Simulation summary

At the RPA on r2SCAN's orbitals level, an excess Na atom in non-crystalline HfSiO4 (charge +1, mean over cells) (remark: not checked against measurements; a learned potential made the glass; a lower path may be missing; from 1 of 3 cells) shows a ΔEm relative to r2SCAN for migration 10 Å from the lowest site of 0.00 eV.